At the PBE0-D3(BJ)//ωB97X-D3(BJ) level, the gas-phase ion-pair formation e⁻ + Fe(OH)(Me-amd) → Fe(OH)⁺ + Me-amd⁻ + e⁻ (Me-amd: N,N'-dimethylacetamidinato) (remark: not checked against measurements) shows a minimum energy thermochemically required for the reaction at 0 K of 9.97 eV. At the r2SCAN-D4//ωB97X-D3(BJ) level, Cl⁻ production by DEA to gas-phase TiCl3(NCO) with TiCl2(NCO) as the neutral fragment (remark: not checked against measurements) shows a minimum energy thermochemically required for the reaction at 0 K of 0.65 eV. At the ωB97M-V//ωB97X-D3(BJ) level, non-resonant production of the Ca⁺/Cl⁻ ion pair by electron impact on gaseous CaCl (remark: not checked against measurements) shows a minimum energy thermochemically required for the reaction at 0 K of 6.62 eV. According to ωB97M-V//ωB97X-D3(BJ), the gas-phase dissociative ionization e⁻ + GeH2(SMe2) → GeH2⁺ (as loosely held pieces) + Me2S + 2 e⁻ (remark: not checked against measurements) has a minimum energy thermochemically required for the reaction at 0 K of 9.67 eV. At the B2GP-PLYP-D3(BJ)//ωB97X-D3(BJ) level, the gas-phase dissociative electron attachment e⁻ + Zr(SiH3)(OMe)3 → Zr(SiH3)(OMe)2 + OCH3⁻ (remark: not checked against measurements) shows a minimum energy thermochemically required for the reaction at 0 K of 3.75 eV. At the ωB97M-V//ωB97X-D3(BJ) level, F⁻ production by DEA to gas-phase SnH2F2 with SnH2F as the neutral fragment (remark: not checked against measurements) shows a minimum energy thermochemically required for the reaction at 0 K of 1.70 eV. At the PBE0-D3(BJ)//ωB97X-D3(BJ) level, the gas-phase electron-impact dissociative ionization ZrHF3 + e⁻ → H⁺ + ZrF3 + 2e⁻ (remark: not checked against measurements) shows a minimum energy thermochemically required for the reaction at 0 K of 16.64 eV. According to r2SCAN-D4//ωB97X-D3(BJ), the gas-phase dissociative ionization e⁻ + Ru(MeCp) → Ru + MeCp⁺ + 2 e⁻ (remark: not checked against measurements; an atom's spin-orbit lowering may be too small; a ground state's spin is unsure) has a minimum energy thermochemically required for the reaction at 0 K of 10.92 eV. At the ωB97M-V//ωB97X-D3(BJ) level, the gas-phase dissociative ionization e⁻ + MoF5(NHtBu) → MoF5⁺ + NHtBu + 2 e⁻ (remark: not checked against measurements) shows a minimum energy thermochemically required for the reaction at 0 K of 12.22 eV. At the B2GP-PLYP-D3(BJ)//ωB97X-D3(BJ) level, the gas-phase dissociative ionization e⁻ + SnMe3(SiMe3) → SnMe3⁺ + SiMe3 + 2 e⁻ (remark: not checked against measurements) shows a minimum energy thermochemically required for the reaction at 0 K of 9.27 eV. At the B2GP-PLYP-D3(BJ)//ωB97X-D3(BJ) level, the gas-phase dissociative ionization e⁻ + YCl3(SMe2) → YCl3⁺ + Me2S + 2 e⁻ (remark: not checked against measurements) shows a minimum energy thermochemically required for the reaction at 0 K of 12.00 eV. According to r2SCAN-D4//ωB97X-D3(BJ), the gas-phase dissociative ionization e⁻ + InMe2(SiMe3) → InMe(SiMe3)⁺ + CH3 + 2 e⁻ (remark: not checked against measurements) has a minimum energy thermochemically required for the reaction at 0 K of 7.81 eV. According to r2SCAN-D4//ωB97X-D3(BJ), the gas-phase dissociative electron attachment e⁻ + AlFBr → AlBr⁻ + F (remark: not checked against measurements) has a minimum energy thermochemically required for the reaction at 0 K of 4.48 eV. At the r2SCAN-D4//ωB97X-D3(BJ) level, the gas-phase dissociative electron attachment e⁻ + Rh(OMe)2 → Rh(OMe) + OCH3⁻ (remark: not checked against measurements) shows a minimum energy thermochemically required for the reaction at 0 K of 1.86 eV. According to ωB97M-V//ωB97X-D3(BJ), the gas-phase dissociative ionization e⁻ + RhF2(OH) → RhF(OH) + F⁺ + 2 e⁻ (remark: not checked against measurements) has a minimum energy thermochemically required for the reaction at 0 K of 20.26 eV. At the B2GP-PLYP-D3(BJ)//ωB97X-D3(BJ) level, the gas-phase ion-pair formation e⁻ + SeH(OMe) → Se(OMe)⁺ + H⁻ + e⁻ (remark: not checked against measurements) shows a minimum energy thermochemically required for the reaction at 0 K of 10.99 eV.